PdIn (P3m1) / GGA-PBEsol (remark: doubtful) / density of electronic states g(E) within roughly 0.2 eV on either side of the Fermi level: 0.463 states/eV per atom / average band velocity magnitude at EF: 5.740 10⁵ m/s
hafnium nitride (HfN) (P-6m2) / GGA-PBEsol / density of electronic states g(E) within roughly 0.2 eV on either side of the Fermi level: 0.746 states/eV per atom / E − E(P63/mmc): 376.4 meV/atom
Co1 Cu2 Ni1 Ti4 (P4mm), (110) biaxial strain, ε = +3.6% / DFT-LDA / density of electronic states g(E) within roughly 0.2 eV on either side of the Fermi level: 0.998 states/eV per atom / spin polarization ratio near the Fermi energy: -16.84 % / maximum spin magnetic moment on a single atom: 0.774 μB
Mo1 N2 Ta1 (P-3m1) / AM05 / density of electronic states g(E) within roughly 0.2 eV on either side of the Fermi level: 0.382 states/eV per atom
TiWN (Cm) / GGA-PBEsol / density of electronic states g(E) within roughly 0.2 eV on either side of the Fermi level: 0.368 states/eV per atom
FeVSe2Te2, sheet, on the lattice of FeVS2Te2 / GGA-PBEsol (remark: doubtful) / density of electronic states g(E) within roughly 0.2 eV on either side of the Fermi level: 0.401 states/eV per atom
Hg1 N1 Sb1 Ti1 (P3m1), under an applied pressure of 2 GPa / r²SCAN (remark: doubtful) / density of electronic states g(E) within roughly 0.2 eV on either side of the Fermi level: 0.096 states/eV per atom
ZrGa2-type TiAl2, +1.5% (001) biaxial strain, out-of-plane dimension fixed / GGA-PBEsol / density of electronic states g(E) within roughly 0.2 eV on either side of the Fermi level: 0.459 states/eV per atom / strain-induced change in total energy: 5.513 meV/atom / average in-plane stress (tensile positive): 3.849 GPa
C4 Ti2 V1 Zr1 (Pmmm), -3.6% (001) biaxial strain, out-of-plane dimension fixed / PBE+SOC / density of electronic states g(E) within roughly 0.2 eV on either side of the Fermi level: 0.295 states/eV per atom
IrCuAl (C2/m), at 4 GPa / r²SCAN / density of electronic states g(E) within roughly 0.2 eV on either side of the Fermi level: 0.481 states/eV per atom
In6 Mo1 Ta1 (P4/mmm), (100) biaxial strain, ε = +1% / GGA-PBE (remark: doubtful) / density of electronic states g(E) within roughly 0.2 eV on either side of the Fermi level: 0.297 states/eV per atom / spin polarization ratio near the Fermi energy: 25.09 %
RuIrGeSi (P4mm), +1% biaxial strain in the (001) plane, other dimensions held / optB88-vdW / density of electronic states g(E) within roughly 0.2 eV on either side of the Fermi level: 0.587 states/eV per atom / average band velocity magnitude at EF: 4.132 10⁵ m/s / strain-induced change in total energy: 4.147 meV/atom / average in-plane stress (tensile positive): 4.248 GPa
hexagonal close-packed zirconium / GGA-PBE / density of electronic states g(E) within roughly 0.2 eV on either side of the Fermi level: 1.028 states/eV per atom / average band velocity magnitude at EF: 3.255 10⁵ m/s / isotropically averaged Drude plasma energy: 3.937 eV / basal-plane Drude plasma energy ħω_p: 3.808 eV / ωp ∥ c: 4.183 eV / ρ × λ (directional average): 13.84 10⁻¹⁶ Ω m²
Al1 Cu2 Ni1 (Fm-3m) / r²SCAN / density of electronic states g(E) within roughly 0.2 eV on either side of the Fermi level: 0.391 states/eV per atom / average band velocity magnitude at EF: 8.321 10⁵ m/s
Cd3 Pt3 Sn2 (Pm) / GGA-PBEsol / density of electronic states g(E) within roughly 0.2 eV on either side of the Fermi level: 0.324 states/eV per atom
Heusler Co2MnSi (Fm-3m), +2.25% shear deformation between [110] and [001] / GGA-PBE / density of electronic states g(E) within roughly 0.2 eV on either side of the Fermi level: 0.293 states/eV per atom / average band velocity magnitude at EF: 5.316 10⁵ m/s / spin polarization ratio near the Fermi energy: 99.38 % / maximum spin magnetic moment on a single atom: 2.843 μB; vs experimental value: unstrained Co2MnSi (L21, Fm-3m): ordered moment 3.6 μB (for Mn)
B2 ScRu (Pm-3m), -3.6% strain applied along the [001] axis / WC / density of electronic states g(E) within roughly 0.2 eV on either side of the Fermi level: 0.878 states/eV per atom / average band velocity magnitude at EF: 5.295 10⁵ m/s / strain-induced change in total energy: 14.83 meV/atom / σ_uniaxial (tensile > 0): -8.491 GPa
C5Si3 (P3m1) / r²SCAN / density of electronic states g(E) within roughly 0.2 eV on either side of the Fermi level: 0.166 states/eV per atom
Hf1 N2 Ti1 (P4/mmm) / GGA-PBE / density of electronic states g(E) within roughly 0.2 eV on either side of the Fermi level: 0.408 states/eV per atom / average band velocity magnitude at EF: 7.403 10⁵ m/s
Mo1 W1 (Cmmm), (001) biaxial strain, ε = -1.2% / RPBE / density of electronic states g(E) within roughly 0.2 eV on either side of the Fermi level: 0.554 states/eV per atom / average in-plane stress (tensile positive): -5.881 GPa
As1 Ru2 S1 (Pmm2), under an applied pressure of 15 GPa / r²SCAN / density of electronic states g(E) within roughly 0.2 eV on either side of the Fermi level: 0.481 states/eV per atom / average band velocity magnitude at EF: 4.067 10⁵ m/s
C15 CaIr2 (Fd-3m) / DFT-LDA / density of electronic states g(E) within roughly 0.2 eV on either side of the Fermi level: 1.015 states/eV per atom
As4 Cr4 Cs1 K1 (C2/m), under an applied pressure of 2 GPa / LAK / density of electronic states g(E) within roughly 0.2 eV on either side of the Fermi level: 0.324 states/eV per atom
TaW (Cmmm) / GGA-PBEsol / density of electronic states g(E) within roughly 0.2 eV on either side of the Fermi level: 0.707 states/eV per atom / average band velocity magnitude at EF: 6.726 10⁵ m/s